First-principles data

monoclinic P21/c phase of ZrO₂ with 12.5% of its cations replaced by La, one adjacent cation plane after another along the c axis of the polar phase, and 3.12% of its O atoms removed for charge neutrality, stress-free, Zr28La4O62 cell by LDA (remark: not checked against measurements) -> smallest of the three pseudocubic lattice parameters 5.134 Å, intermediate pseudocubic lattice constant 5.221 Å, longest pseudocubic lattice parameter 5.285 Å
P42/nmc-phase ZrO₂ with 3.12% Gd and 3.12% Ga cation substitution, compensated by vacancies on 1.56% of the O sites, stress-free, one quasi-random Zr30GdGaO63 cell by r²SCAN+rVV10 (remark: not checked against measurements) -> smallest of the three pseudocubic lattice parameters 5.088 Å, intermediate pseudocubic lattice constant 5.092 Å, longest pseudocubic lattice parameter 5.190 Å
25 cat.% Zr-doped tetragonal HfO₂ (P42/nmc), dopants filling adjacent cation planes in turn normal to the polar-phase b axis, stress-free, Hf24Zr8O64 cell by PBEsol -> smallest of the three pseudocubic lattice parameters 5.051 Å, intermediate pseudocubic lattice constant 5.051 Å, longest pseudocubic lattice parameter 5.171 Å
Ge-doped t-ZrO₂ (P42/nmc) with 6.25% cation substitution and 3.12% of O sites vacant, the vacancies left uncompensated, stress-free, one quasi-random Zr30Ge2O62 cell by PBEsol (remark: not checked against measurements) -> smallest of the three pseudocubic lattice parameters 5.071 Å, intermediate pseudocubic lattice constant 5.073 Å, longest pseudocubic lattice parameter 5.169 Å
HfO₂ in the monoclinic P21/c phase, Y substituting on 6.25% of cation sites and F on 3.12% of anion sites, stress-free, one quasi-random Hf30Y2O62F2 cell by r²SCAN (remark: not checked against measurements) -> smallest of the three pseudocubic lattice parameters 5.142 Å, intermediate pseudocubic lattice constant 5.190 Å, longest pseudocubic lattice parameter 5.320 Å
HfO₂:Gd (12.5 cat%) in the monoclinic P21/c phase with compensating V_O on 3.12% of sites, clamped to the polar phase's (111) plane at +2% biaxial strain, in its own lowest orientation, one quasi-random Hf28Gd4O62 cell by r²SCAN+rVV10 (remark: not checked against measurements) -> smallest of the three pseudocubic lattice parameters 5.009 Å, intermediate pseudocubic lattice constant 5.145 Å, longest pseudocubic lattice parameter 5.326 Å
tetragonal (P42/nmc) phase of ZrO₂ doped with Ba on 3.12% of cation sites, with 1.56% of the O sites vacant for charge compensation, clamped to the polar phase's (111) plane at -3% biaxial strain, in its own lowest orientation, one quasi-random Zr31BaO63 cell by r²SCAN+rVV10 (remark: not checked against measurements; the tetragonal cell is distorted, and is tetragonal only on average) -> smallest of the three pseudocubic lattice parameters 5.130 Å, intermediate pseudocubic lattice constant 5.136 Å, longest pseudocubic lattice parameter 5.283 Å
tetragonal (P42/nmc) phase of ZrO₂ doped with Er on 6.25% of cation sites, with 1.56% of the O sites vacant for charge compensation, clamped to the polar phase's (001) plane at 0% biaxial strain, in its own lowest orientation, one quasi-random Zr30Er2O63 cell by LDA (remark: not checked against measurements) -> smallest of the three pseudocubic lattice parameters 5.030 Å, intermediate pseudocubic lattice constant 5.033 Å, longest pseudocubic lattice parameter 5.219 Å